GaAl3P2As2 (Pmm2), at 1.5 GPa; HSE06; theoretical band gap: 2.08 eV